Crystal & Case & Theory & Remark & Isotropic hyperfine coupling to arsenic-75 [MHz] & b(⁷⁵As) (anisotropic hf term, A∥ = a + 2b) [MHz] \\
\hline
As1 Ga1 & pair made of boron substituting for gallium and arsenic on the gallium site, charge +1, spin 1/2, about Cs symmetry, nucleus: As with 3 Ga at 2.46 to 2.47 Å and 1 As at 2.57 Å, 4.5 Å from the atom with the most spin & HSE06 & the isotropic part lacks core polarization; in a test radical the isotropic part was over 25% off the all-electron value & 226 & 71.2 \\